Computed values

We ran HSE06 + Boltzmann transport with a constant relaxation time on BaCu2As2 (space group I4/mmm, #139) (relaxed using the r2SCAN functional) (remark: the same calculation in r2SCAN missed its lab check on Hall coefficients for a constant mean free path) and found that its ordinary weak-field Hall coefficient at 295 K (negative if electron-like) (field along a) is 3.24 ×10⁻¹⁰ m³/C, its ordinary weak-field Hall coefficient at 295 K (negative if electron-like) (field along c) is 1.36 ×10⁻¹⁰ m³/C and its ordinary weak-field Hall coefficient at 295 K (negative if electron-like) (averaged over directions) is 2.62 ×10⁻¹⁰ m³/C. We ran HSE06 + Boltzmann transport with a constant relaxation time on iodine (space group Immm, #71) (r2SCAN-optimized geometry with lattice parameters a < b < c) (remark: the same calculation in r2SCAN missed its lab check on Hall coefficients for a constant mean free path; without dispersion, so weakly bound layers or chains may lie too far apart; the lattice has imaginary phonons at 295 K in one or more functionals; a component's sign depends on the scattering that is assumed; so anisotropic that a polycrystal's value can lie far from the mean; numerically unsure, as it hardly conducts in one direction) and found that its ordinary weak-field Hall coefficient at 295 K (negative if electron-like) (field along a) is 8.42 ×10⁻¹⁰ m³/C, its ordinary weak-field Hall coefficient at 295 K (negative if electron-like) (field along b) is -0.378 ×10⁻¹⁰ m³/C, its ordinary weak-field Hall coefficient at 295 K (negative if electron-like) (field along c) is 0.848 ×10⁻¹⁰ m³/C and its ordinary weak-field Hall coefficient at 295 K (negative if electron-like) (averaged over directions) is 2.96 ×10⁻¹⁰ m³/C. We ran HSE06 + Boltzmann transport with a constant mean free path on BaAl2Si2 (space group Cmcm, #63) (relaxed using the r2SCAN functional, a the shortest axis and b the longest) (remark: the same calculation in r2SCAN missed its lab check) and found that its ordinary weak-field Hall coefficient at 295 K (negative if electron-like) (field along a) is -2.05 ×10⁻¹⁰ m³/C, its ordinary weak-field Hall coefficient at 295 K (negative if electron-like) (field along b) is -23.6 ×10⁻¹⁰ m³/C, its ordinary weak-field Hall coefficient at 295 K (negative if electron-like) (field along c) is -7.04 ×10⁻¹⁰ m³/C and its ordinary weak-field Hall coefficient at 295 K (negative if electron-like) (averaged over directions) is -10.9 ×10⁻¹⁰ m³/C. When thiospinel CuIr2S4 (space group Fd-3m) (r2SCAN structure) is calculated with r2SCAN+SOC + Boltzmann transport with a constant mean free path (remark: the same calculation in r2SCAN missed its lab check; the mean Hall coefficient's sign depends on the scattering that is assumed), the ordinary weak-field Hall coefficient at 295 K (negative if electron-like) is 2.20 ×10⁻¹⁰ m³/C. When TaGa3 (space group I4/mmm) (r2SCAN structure) is calculated with r2SCAN + Boltzmann transport with a constant mean free path (remark: this method missed its lab check; the mean Hall coefficient's sign depends on the scattering that is assumed; the bands' parts of the mean Hall coefficient nearly cancel, so unequal scattering could change even its sign), the ordinary weak-field Hall coefficient at 295 K (negative if electron-like) (field along a) is -15.8 ×10⁻¹⁰ m³/C, the ordinary weak-field Hall coefficient at 295 K (negative if electron-like) (field along c) is 16.2 ×10⁻¹⁰ m³/C and the ordinary weak-field Hall coefficient at 295 K (negative if electron-like) (averaged over directions) is -5.16 ×10⁻¹⁰ m³/C. We ran r2SCAN+SOC + Boltzmann transport with a constant mean free path on Hf5Ir3 (space group P63/mcm, #193) (relaxed using the r2SCAN functional) (remark: the same calculation in r2SCAN missed its lab check; so anisotropic that a polycrystal's value can lie far from the mean) and found that its ordinary weak-field Hall coefficient at 295 K (negative if electron-like) (field along a) is 0.936 ×10⁻¹⁰ m³/C, its ordinary weak-field Hall coefficient at 295 K (negative if electron-like) (field along c) is -16.9 ×10⁻¹⁰ m³/C and its ordinary weak-field Hall coefficient at 295 K (negative if electron-like) (averaged over directions) is -5.02 ×10⁻¹⁰ m³/C. When YRh3C (space group Pm-3m, #221) (relaxed using the r2SCAN functional) is calculated with r2SCAN+SOC + Boltzmann transport with a constant mean free path (remark: the same calculation in r2SCAN missed its lab check; the mean Hall coefficient's sign depends on the scattering that is assumed), the ordinary weak-field Hall coefficient at 295 K (negative if electron-like) is -10.5 ×10⁻¹⁰ m³/C. When Hf4CuP (space group P4/mcc, #124) (relaxed using the r2SCAN functional) is calculated with HSE06 + Boltzmann transport with a constant relaxation time (remark: the same calculation in r2SCAN missed its lab check on Hall coefficients for a constant mean free path), the ordinary weak-field Hall coefficient at 295 K (negative if electron-like) (field along a) is 2.14 ×10⁻¹⁰ m³/C, the ordinary weak-field Hall coefficient at 295 K (negative if electron-like) (field along c) is 2.59 ×10⁻¹⁰ m³/C and the ordinary weak-field Hall coefficient at 295 K (negative if electron-like) (averaged over directions) is 2.29 ×10⁻¹⁰ m³/C. We ran r2SCAN + Boltzmann transport with a constant relaxation time on Zr2Ni3Si4 (space group Cmce) (r2SCAN structure, axes a < c < b) (remark: this method missed its lab check on Hall coefficients for a constant mean free path; a component's sign depends on the scattering that is assumed; so anisotropic that a polycrystal's value can lie far from the mean) and found that its ordinary weak-field Hall coefficient at 295 K (negative if electron-like) (field along a) is 15.3 ×10⁻¹⁰ m³/C, its ordinary weak-field Hall coefficient at 295 K (negative if electron-like) (field along b) is 3.25 ×10⁻¹⁰ m³/C, its ordinary weak-field Hall coefficient at 295 K (negative if electron-like) (field along c) is 1.14 ×10⁻¹⁰ m³/C and its ordinary weak-field Hall coefficient at 295 K (negative if electron-like) (averaged over directions) is 6.57 ×10⁻¹⁰ m³/C. When MgAg2Cd (space group Fm-3m, #225) (relaxed using the r2SCAN functional) is calculated with PBEsol + Boltzmann transport with a constant mean free path (remark: the same calculation in r2SCAN missed its lab check), the ordinary weak-field Hall coefficient at 295 K (negative if electron-like) is 0.581 ×10⁻¹⁰ m³/C. When BaGa4 (space group I4/mmm, #139) (relaxed using the r2SCAN functional) is calculated with LAK + Boltzmann transport with a constant mean free path (remark: the same calculation in r2SCAN missed its lab check; the mean Hall coefficient's sign depends on the scattering that is assumed), the ordinary weak-field Hall coefficient at 295 K (negative if electron-like) (field along a) is 0.754 ×10⁻¹⁰ m³/C, the ordinary weak-field Hall coefficient at 295 K (negative if electron-like) (field along c) is -2.80 ×10⁻¹⁰ m³/C and the ordinary weak-field Hall coefficient at 295 K (negative if electron-like) (averaged over directions) is -0.431 ×10⁻¹⁰ m³/C. We ran LAK + Boltzmann transport with a constant relaxation time on trinickel boride (space group Pnma, #62) (after r2SCAN structural relaxation, unit cell with c < a < b) (remark: the same calculation in r2SCAN missed its lab check on Hall coefficients for a constant mean free path; a component's sign depends on the scattering that is assumed) and found that its ordinary weak-field Hall coefficient at 295 K (negative if electron-like) (field along a) is 0.208 ×10⁻¹⁰ m³/C, its ordinary weak-field Hall coefficient at 295 K (negative if electron-like) (field along b) is -0.441 ×10⁻¹⁰ m³/C, its ordinary weak-field Hall coefficient at 295 K (negative if electron-like) (field along c) is -2.05 ×10⁻¹⁰ m³/C and its ordinary weak-field Hall coefficient at 295 K (negative if electron-like) (averaged over directions) is -0.761 ×10⁻¹⁰ m³/C. When Lu3Pt4 (space group R-3, #148) (relaxed using the r2SCAN functional) is calculated with r2SCAN + Boltzmann transport with a constant relaxation time (remark: this method missed its lab check on Hall coefficients for a constant mean free path; the mean Hall coefficient's sign depends on the scattering that is assumed), the ordinary weak-field Hall coefficient at 295 K (negative if electron-like) (field along a) is -0.386 ×10⁻¹⁰ m³/C, the ordinary weak-field Hall coefficient at 295 K (negative if electron-like) (field along c) is -3.02 ×10⁻¹⁰ m³/C and the ordinary weak-field Hall coefficient at 295 K (negative if electron-like) (averaged over directions) is -1.26 ×10⁻¹⁰ m³/C. When Ti3O (space group P312, #149) (relaxed using the r2SCAN functional) is calculated with r2SCAN + Boltzmann transport with a constant relaxation time (remark: this method missed its lab check on Hall coefficients for a constant mean free path; a component's sign depends on the scattering that is assumed), the ordinary weak-field Hall coefficient at 295 K (negative if electron-like) (field along a) is -3.10 ×10⁻¹⁰ m³/C, the ordinary weak-field Hall coefficient at 295 K (negative if electron-like) (field along c) is 1.79 ×10⁻¹⁰ m³/C and the ordinary weak-field Hall coefficient at 295 K (negative if electron-like) (averaged over directions) is -1.47 ×10⁻¹⁰ m³/C. When anti-CdI2-type silver subfluoride (relaxed using the r2SCAN functional) is calculated with LAK + Boltzmann transport with a constant mean free path (remark: the same calculation in r2SCAN missed its lab check; so anisotropic that a polycrystal's value can lie far from the mean), the ordinary weak-field Hall coefficient at 295 K (negative if electron-like) (field along a) is -1.55 ×10⁻¹⁰ m³/C, the ordinary weak-field Hall coefficient at 295 K (negative if electron-like) (field along c) is -2.73 ×10⁻¹⁰ m³/C and the ordinary weak-field Hall coefficient at 295 K (negative if electron-like) (averaged over directions) is -1.95 ×10⁻¹⁰ m³/C. We ran LAK + Boltzmann transport with a constant mean free path on LiCaSn (space group P-6m2, #187) (relaxed using the r2SCAN functional) (remark: the same calculation in r2SCAN missed its lab check) and found that its ordinary weak-field Hall coefficient at 295 K (negative if electron-like) (field along a) is 15.1 ×10⁻¹⁰ m³/C, its ordinary weak-field Hall coefficient at 295 K (negative if electron-like) (field along c) is 14.8 ×10⁻¹⁰ m³/C and its ordinary weak-field Hall coefficient at 295 K (negative if electron-like) (averaged over directions) is 15.0 ×10⁻¹⁰ m³/C.